Calculated properties

1. TlPb2InSe4 in C2/m: DFT-r2SCAN magnetization M 0.00 μB per atom
2. monoclinic Y₂Ti₂O₇ in P2₁: DFT-r2SCAN magnetization M 0.00 μB per atom
3. dreyerite (BiVO₄): DFT-r2SCAN magnetization M 0.00 μB per atom
4. tetragonal FeCo₃Ni₄ in I4/mmm: DFT-r2SCAN magnetization M 1.42 μB per atom
5. orthorhombic Ca₅Ga₆O₁₄ in Cmc2₁: DFT-r2SCAN magnetization M 0.00 μB per atom
6. hexagonal LiVS₂ in P6₃/mmc: DFT-r2SCAN magnetization M 0.00 μB per atom
7. monoclinic In₂AsP in P2/m: r²SCAN+rVV10 magnetization M 0.00 μB per atom
8. Li3Mn4Co5Sb4 in P-43m: DFT-r2SCAN magnetization M 1.14 μB per atom